4H-SiC (P63mc), S on Si's site, 4H polytype, charge -1, spin 1/2, on the quasi-cubic site of Si, about Cs symmetry, nucleus: S with 3 C at 1.87 to 1.92 Å, part of the defect, 1.91 Å from the atom with the most spin
functional: HSE06
remark: the isotropic part lacks core polarization
isotropic ³³S hyperfine constant: 708 MHz
³³S axial hyperfine coupling constant b (where A∥ = a + 2b): 10.7 MHz

diamond cubic Si (Fd-3m), N on Si's site next to S on Si's site, charge 0, spin 1/2, about C3v symmetry, nucleus: S with 3 Si at 2.31 Å, part of the defect, 2.31 Å from the atom with the most spin
functional: DD-PBE0 on HSE06 geometries
remark: the cell is far too small for this state; sensitive to the k-mesh; the isotropic part lacks core polarization
isotropic ³³S hyperfine constant: 126 MHz
³³S axial hyperfine coupling constant b (where A∥ = a + 2b): 1.02 MHz